Computed values

CuSn₃As₅ (space group P1), spin polarisation off by r²SCAN+rVV10 => ΔE_f -0.05 eV per atom
CdZnS2 (space group Pna21) by HSE06 hybrid DFT => ΔE_f -0.87 eV per atom
Mo₃CrFe₆Ge₂ (space group P3m1) by r2SCAN meta-GGA => ΔE_f 0.01 eV per atom
Cu₅Si₃ (space group P3̄m1) by r2SCAN meta-GGA => ΔE_f 0.02 eV per atom
Ba3Ca5Si4 (space group Pm) by r2SCAN meta-GGA => ΔE_f -0.52 eV per atom
Au₅BO₄ (space group P4̄2m) by r2SCAN meta-GGA => ΔE_f -0.38 eV per atom
MoF5 (space group C2/m) by r²SCAN+U+rVV10 => ΔE_f -2.56 eV per atom; vs observed: MoF5 (monoclinic, C2/m): formation enthalpy = -1387.4 kJ/mol (298 K)
GaReI₆ (space group P1̄) by r²SCAN+rVV10 => ΔE_f -0.27 eV per atom
Ba₃O₂(O₂) (space group Cmcm) by r2SCAN meta-GGA => ΔE_f -2.41 eV per atom
CuAuCrO5 (space group Pna21) by r²SCAN+U => ΔE_f -1.04 eV per atom
La₃Rh₂Pt (space group P6₃/mcm) by r2SCAN meta-GGA => ΔE_f -0.82 eV per atom
MoCr₃H₄ (space group P6₃/mmc) by r2SCAN meta-GGA => ΔE_f 0.09 eV per atom